Simulation summary

HLE16 predicts that monoclinic CuGaOS (space group P2$_1$/c) has a median of the optical transition energies of 7.227 eV.

DFT (PBEsol) gives monoclinic FrNa$_2$LiCu$_2$P$_2$ (space group C2/m) (under an applied pressure of 2 GPa) a median of the optical transition energies of 2.800 eV.

HSE06+BSE gives hexagonal SrAl$_2$P$_2$ (space group P6$_3$/mmc) a median of the optical transition energies of 3.955 eV.

DFT (PBEsol) gives orthorhombic perovskite YScO$_3$ (uniaxial strain ε = +0.5% along [100]) a median of the optical transition energies of 8.127 eV, an E(ε) − E(0) of 0.217 meV per atom and a σ$_{uniaxial}$ (tensile > 0) of 1.289 GPa.

HSE06+BSE gives tetragonal CdGa$_2$Te$_4$ (space group P$\bar{4}$2m) (in the unit cell of MgGa$_2$Te$_4$) a median of the optical transition energies of 3.814 eV.

BEEF-vdW gives orthorhombic LaMoN$_3$ (space group Ama2) (in the unit cell of YMoN$_3$) a median of the optical transition energies of 4.724 eV.

mBEEF gives C4Se6 (space group P21/c) a median of the optical transition energies of 4.474 eV.

HSE06+BSE predicts that tetragonal Li$_2$TlAsS$_4$ (space group I$\bar{4}$2m) (+1.5% isotropic strain within the (100) plane) has a median of the optical transition energies of 5.495 eV.

DFT (PBEsol) gives orthorhombic MgHf$_2$O$_5$ (space group Cmcm) a median of the optical transition energies of 9.041 eV.

DFT (PBEsol) gives orthorhombic K$_2$PdF$_3$Cl (space group Amm2) a median of the optical transition energies of 8.734 eV.

TASK gives K6OSe2 (space group P-3m1) (+4.5% shear strain between [1-100] and [0001]) a median of the optical transition energies of 8.543 eV.

MS0 gives 2H-AgAlO$_2$ a median of the optical transition energies of 4.998 eV.

TM gives 2H-WTe$_2$ (under an applied pressure of 3 GPa) a median of the optical transition energies of 3.398 eV.

r2SCAN meta-GGA gives anatase (TiO$_2$) (uniaxial strain ε = -0.5% along [100]) a median of the optical transition energies of 5.899 eV, an E(ε) − E(0) of 0.259 meV per atom and a σ$_{uniaxial}$ (tensile > 0) of -1.295 GPa.

r2SCAN meta-GGA predicts that monoclinic ordered Sn$_{0.75}$Ge$_{0.25}$Te (space group P2/c) (uniaxial strain ε = +1.5% along [001]) has a median of the optical transition energies of 1.565 eV, an E(ε) − E(0) of 1.163 meV per atom and a σ$_{uniaxial}$ (tensile > 0) of 0.853 GPa.

G0W0+BSE predicts that Kr (space group P63/mmc) has a median of the optical transition energies of 13.50 eV.

DFT-LDA predicts that β-PbO (space group Pbcm) (+2% uniaxial strain along [010]) has a median of the optical transition energies of 4.689 eV.

GW (G0W0 from r2SCAN) gives cubic Ag$_2$ReCl$_6$ (space group Fm$\bar{3}$m) a median of the optical transition energies of 8.833 eV.

r2SCAN meta-GGA predicts that tetragonal K$_2$TiBr$_6$ (space group I4/m) has a median of the optical transition energies of 5.630 eV.

WC predicts that SrGe3Te4 (space group Pm) has a median of the optical transition energies of 2.073 eV.

MS2 gives Sr2OTe (space group P4/nmm) a median of the optical transition energies of 5.830 eV.

DFT (PBEsol) predicts that Li4SnSiS6 (space group P1) (+4.5% uniaxial strain along [100]) has a median of the optical transition energies of 6.147 eV, an E(ε) − E(0) of 5.444 meV per atom and a σ$_{uniaxial}$ (tensile > 0) of 2.019 GPa.

HSE06+BSE gives tetragonal Na$_2$CAs$_2$ (space group I4/mmm) a median of the optical transition energies of 2.093 eV.

r2SCAN meta-GGA gives tetragonal Ag$_3$Zn$_2$F$_7$ (space group I4/mmm) (under an applied pressure of 16 GPa) a median of the optical transition energies of 11.35 eV.

G0W0+BSE gives monoclinic Al$_2$SeSCl$_2$ (space group Pm) ([010] axis strained by +2.4%, remaining dimensions unchanged) a median of the optical transition energies of 8.658 eV.

r2SCAN+D3(BJ) gives triclinic GaCl$_3$ (space group P$\bar{1}$) a median of the optical transition energies of 10.07 eV.

TASK predicts that tetragonal YbFCl (space group P4/nmm) (under an applied pressure of 3 GPa) (remark: 4f levels left out) has a median of the optical transition energies of 13.10 eV.

DFT (PBEsol) predicts that tetragonal Sn$_3$Pb$_5$O$_8$ (space group I4mm) has a median of the optical transition energies of 4.400 eV and a hole effective mass m$_h$* harmonically averaged over directions of 2.343 m0.

DFT-LDA predicts that trigonal PbMg$_2$Cl$_6$ (space group P$\bar{3}$1m) (+3.38% [1$\bar{1}$00]/[11$\bar{2}$0] shear strain) has a median of the optical transition energies of 8.424 eV, an E(ε) − E(0) of 1.441 meV per atom and a shear stress of 0.576 GPa.

HSE06+BSE predicts that orthorhombic NaCuSe (space group Cmme) (-1% isotropic strain within the (001) plane) has a median of the optical transition energies of 4.668 eV.

HSE06+BSE predicts that triclinic ZnAl$_2$S$_2$TeSe (space group P1) has a median of the optical transition energies of 5.500 eV.

r2SCAN meta-GGA predicts that BSe (space group Fmm2) has a median of the optical transition energies of 6.462 eV.